First-principles data

When the entrance-channel complex of the gas-phase WOF4 + SiH2Cl2 → WO(SiHCl2)F3 + HF silylation (spin-zero state) is calculated with ωB97X-D3(BJ), the H-F distance (bond that the reaction forms) is 2.77 Å and the H-F Mayer bond order (bond that the reaction forms) is 0.00.
We ran ωB97X-D3(BJ) on the gas-phase proton-transfer reaction Nb(CH3O)F4 + CH3OH → Nb(CH3O)2F3 + HF and found that its H-F distance (new bond in the second product) is 0.93 Å and its H-F Mayer bond order (new bond in the second product) is 0.97.